Computed values

Task: estimate the r2SCAN result for La2Ti4O11 (C2/c).
Answer: hole mass (along b) 3.4 m_e, hole mass (at 7° from c) 4.0 m_e and hole mass (at 7° from the normal to the bc plane) 9.5 m_e

Task: estimate the r2SCAN+rVV10 result for C$_{30}$H$_{48}$O (P1).
Answer: hole mass (along a) 3.6 m_e and hole mass (at 4° from the normal to the ac plane) 24 m_e

Task: estimate the r2SCAN+U result for SrCa7Mn5Ti3O24 (Cm).
Answer: hole mass (along b) 1.1 m_e and hole mass (along a) 1.3 m_e

Task: estimate the r2SCAN result for Na$_{6}$RhF$_{12}$ (P$\bar{1}$).
Answer: hole mass (at 23° from the normal to the ab plane) 5.0 m_e and hole mass (at 12° from a) 33 m_e

Task: estimate the r2SCAN result for Ta$_{2}$Ni$_{3}$S$_{8}$ (Pbam).
Answer: hole mass (along a) 2.4 m_e, hole mass (along c) 2.5 m_e and hole mass (along b) 3.0 m_e

Q: What does r2SCAN give for YMg2Cr3S8 (R-3m)?
A: The hole mass (in the ab plane) is 3.9 m_e and the hole mass (along c) is 3.8 m_e.

Q: What does r2SCAN+rVV10 give for tin monoxide (I4/m)?
A: The hole mass (in the ab plane) is 1.0 m_e and the hole mass (along c) is 0.69 m_e.

Q: What does r2SCAN give for TmRuF$_{7}$ (P2$_{1}$/m)?
A: The hole mass (along b) is 3.6 m_e and the hole mass (along a) is 5.9 m_e.